Calculated properties

Calculations on AgAuSe in Cmcm with r2SCAN meta-GGA yield an electron mass (along a) of 0.27 m_e, an electron mass (along c) of 0.31 m_e and an electron mass (along b) of 0.33 m_e.

Calculations on SrCa₂Ti₂O₇ in I4/mmm with r2SCAN meta-GGA yield an electron mass (in the ab plane) of 0.44 m_e.